Simulation summary

| Formula | Space group | System | Method | Remark | Result |
|---|---|---|---|---|---|
| GeTe | R3m | polar rhombohedral structure, in biaxial tension in (10-10), equal strains in the plane, free along its normal | r2SCAN | on a k-mesh that may miss the band edges | calculated bandgap under a biaxial strain of 0% 0.59 eV; calculated bandgap under a biaxial strain of 0.8% 0.52 eV; calculated bandgap under a biaxial strain of 2% 0.41 eV; calculated bandgap under a biaxial strain of 4% 0.26 eV |
| amorphous In-Ga-Zn oxide (In:Ga:Zn = 5:1:6) | - | O atom (bonded to 2 In and 2 Zn; 3.72 Å from the defect) at an O vacancy (charge +2; the missing O was bonded to 2 In and 1 Ga; nearest metals Ga at 1.8 Å, In at 2.4 Å, In at 2.6 Å, Zn at 3.2 Å and In at 3.5 Å) | LAK on r2SCAN geometries | such values missed their lab check; a learned potential made the glass | ¹⁷O quadrupole coupling constant (C_Q) 4.30 MHz |
| cubic SiC | F-43m | Si-site Be impurity at the Lomer edge dislocation with C core, Burgers vector 1/2⟨110⟩, line along ⟨110⟩, glide plane (001), core structure: 5/7 ring, one defect per 12.3 Å of line | r2SCAN | the crystal between the cell's cores is strongly sheared | distance between Be and its closest neighboring atom at the core, charge 0 1.68 angstrom; Löwdin charge on Be at the dislocation core in charge state 0 1.51 e; distance from the dislocation core center to the most stable site, q = 0 2.1 angstrom; percentage excess in Voronoi volume, in the pristine core, at its preferred site in charge state 0 -6.4 % |
| first transition state in the aqueous oxidation of the Si-Si bond of SiH3-SiH3 (a cluster model of silicon) by HO2⁻ | - | 1 further explicit water, etchant at 1 mol/L, multistep oxidation; at this point: Si-O forms | B3LYP-D4/C-PCM | - | distance between the central Si and the leaving Si 2.331 angstrom; imaginary frequency (absolute value) 58 1/cm |